When a monoclinic Ca2PtAu(1 1 0) slab (P2_1/m, no. 11) (d_slab = 10.2 Å) is calculated with r2SCAN+SOC, the workfunction is 3.89 eV. When a rhombohedral Si4C3Sn(11-20) slab (R3m, no. 160) (d_slab = 8.3 Å) is calculated with r2SCAN, the workfunction is 4.90 eV. We ran HSE06 on a thin film exposing the (001) face of Au6Cu5In (≈13-Å-thick layer, film plane {110} in the underlying cubic frame) and found that its workfunction is 4.87 eV. We ran HSE12 on a thin film exposing the (001) face of CaPd2Sn (roughly 11 angstroms thick, using the ordered phase's crystallographic axes, outermost calcium atoms replaced by strontium) and found that its workfunction is 2.39 eV. When a thin film exposing the (0001) face of iridium (thickness: approx. 13 Å) is calculated with TASK, the workfunction is 5.19 eV. We ran HISS on a monoclinic V2W5(0 0 1) slab (C2/m, no. 12) (d_slab = 20.6 Å) and found that its workfunction is 3.89 eV. When a tetragonal Co3Ag2Cu2(1 0 0) slab (I4mm, no. 107) (d_slab = 5.3 Å) is calculated with HSE06, the workfunction is 4.16 eV. We ran r2SCAN+SOC on the (10-10) surface of Ba5Ca (P-62m) (6.4 Å film) (remark: doubtful: the cells may differ in a second way, such as a distortion that only some of them made, so their differences needn't come from the stated change) and found that its workfunction is 2.35 eV.